- Zn0.743Hg0.257Se (No. 216), random alloy: r2SCAN+rVV10 mixing energy 11.0 meV/atom, interaction parameter 0.115 eV per shared site, density 6.21 g/cm³, volume above Vegard's law -0.3 %
- Sc1.25Zr3.75Si3 (No. 193), random alloy: r²SCAN mixing energy 8.6 meV/atom, interaction parameter 0.073 eV per shared site, density 5.18 g/cm³, volume above Vegard's law -0.3 %